Calculated properties

crystal & space group & system & method & remark & result \\
\hline
SiI$_4$* on Co/Si-terminated CoSi$_2$(110) & - & - & rev-vdW-DF2 & - & zero-point energy change on adsorption 0 eV; net Bader charge on the adsorbate -0.03 e; work function change on adsorption (one adsorbate per 1.21 nm²) -0.55 eV; highest harmonic wavenumber of the adsorbate 368 cm-1 \\
RP-structured Sr$_5$Hf$_4$O$_{13}$ & - & Cmc21, zero stress, ideal RP cell axes, a ≤ b & DFT (LDA) & this method missed its lab check & lattice constant a 4.043 Å; lattice constant b 4.043 Å; lattice constant c 36.686 Å; volume per formula unit 299.78 Å³ \\
clean Pd(111) & - & C atom (in C2H5Zn; bonded to 3 H and C) of the adsorbed product of the step ZnEt2 → ZnEt* + Et*, coverage 0.95 × 10¹⁴ cm⁻² & r2SCAN ΔSCF on r2SCAN+rVV10 geometries & not checked against measurements; the product may have lower forms & core-level C 1s binding-energy shift (relative to C bonded to 3 H and C in gaseous ZnEt2, after adding the adsorbate-free surface's work function) -1.20 eV; initial-state part of the C 1s shift (relative to C bonded to 3 H and C in gaseous ZnEt2, after adding the adsorbate-free surface's work function) 0.71 eV; final-state (screening) part of the C 1s shift (relative to C bonded to 3 H and C in gaseous ZnEt2, after adding the adsorbate-free surface's work function) -1.91 eV \\
gaseous PbH4 & - & name: lead tetrahydride & binary-encounter-Bethe (BEB) theory on G0W0 levels//ωB97X-D3(BJ) & this method missed its lab check; too low, as an outer core shell is left out & peak total electron-impact ionization cross section 6.15 Å² \\
monoclinic hafnium dioxide & P2$_1$/c & ($\mathrm{W_{Hf}}$–$\mathrm{V_{Hf}}$) defect complex, total magnetization (μB): 0 for q = -2, 1 for q = -3 & HISS & this method missed its lab check & transition level above valence band (-2/-3) 4.36 eV; transition level below conduction band (-2/-3) 2.22 eV \\
interstitial O in amorphous In-Ga oxide (In:Ga = 2:1) & - & charge 0, as a peroxide ion, with O bonded to Ga at 1.92 Å, In at 2.18 Å, and O bonded to In at 2.15 Å, In at 2.26 Å & DFT (r2SCAN) & a learned potential made the glass & O-O bond length 1.474 Å; highest harmonic wavenumber of the defect's atoms, with the host held 894 cm-1; mean Bader charge of that O -0.71 e \\
bond scission of adsorbed CH$_3$C(O)O that gives CH$_2$C(O)O* and H* on iridium (100) & - & - & r2SCAN+rVV10//rev-vdW-DF2 & the same calculation in rev-vdW-DF2 missed its lab check & activation barrier from the adsorbed reactant 0.79 eV \\
amorphous oxide of In and Zn in the atomic ratio 5:1 & - & O atom (bonded to 3 In; 3.29 Å from the defect) at an O vacancy (charge +2; the missing O was bonded to 3 In; nearest metals In at 2.2 Å, In at 2.4 Å, In at 2.7 Å, Zn at 2.9 Å and In at 3.4 Å) & LAK on r2SCAN geometries & such values missed their lab check; a learned potential made the glass & quadrupole coupling C_Q of ¹⁷O 4.13 MHz \\
reaction Al(N(CH3)2)(acac)* → Al(N(CH3)2)* + acac* on Al-terminated NiAl(100) & - & acac: acetylacetonate & rev-vdW-DF2 & this method puts whole depositions too far uphill & reaction energy (each species adsorbed separately) -0.02 eV \\
zirconium(IV) carbide & Fm$\bar{3}$m & tensile axis ∥ [110], all other σ$_{ij}$ = 0 & RPBE & past the first instability in r2SCAN & true tensile stress (at 30% tensile strain) 48.4 GPa; true tensile stress (at 32.5% tensile strain) 48.1 GPa; true tensile stress (at 35% tensile strain) 47.3 GPa \\
the reaction Ru(acac)2(CO)2* → Ru(acac)2(CO)* + CO* on Ru(10-15) precovered with 5.9 NH per nm² & - & 1.69 nm² cell, acac: acetylacetonate & harmonic transition-state theory on RPBE//rev-vdW-DF2 & the layer rearranges into a higher form than its reference, and a lower one may exist; the search may have missed a lower arrangement of the layer; the barrier may be far too high, as the top wasn't joined to the reactant; no saddle, as the path falls straight to the products; may be too fast, as any rise to the separated fragments isn't counted & log10 of the reaction probability per collision from the gas (300 °C, if the layer doesn't block it) -21.3 \\
Sn on Ni's site in amorphous Ni55W45 & - & mean over sites & PBEsol on r2SCAN geometries & the same calculation in r2SCAN missed its lab check; a learned potential made the glass; some hops end in hardly any well; only 1 site gave a value; sites were chosen for an easy hop of the host's atom & activation energy of the vacancy hop relative to Ni's own (barrier difference less binding) -0.08 eV \\